First-principles data

an SnS-type monolayer of Sn2STe (Sn and S above, Sn and Te below) (uniform polarization reversal at fixed lattice, s is the path length over all atoms) was studied in r2SCAN+rVV10 (remark: not checked against measurements), where its armchair component of the metal polar displacement at path length s = 0.16 Å equals 0.41 Å, its armchair component of the metal polar displacement at path length s = 0.3 Å equals 0.33 Å, its armchair component of the metal polar displacement at path length s = 0.44 Å equals 0.24 Å, its armchair component of the metal polar displacement at path length s = 0.59 Å equals 0.13 Å and its armchair component of the metal polar displacement at path length s = 0.75 Å equals 0.00 Å.